Task: estimate the PBE result for LiAg (Pm-3m) (on the lattice of MgAg) (remark: without LO-TO splitting).
Answer: top optical phonon 247 cm⁻¹

Task: estimate the HSE06@PBE result for PbSnO$_{2}$ (No. 28).
Answer: calculated band gap 2.3 eV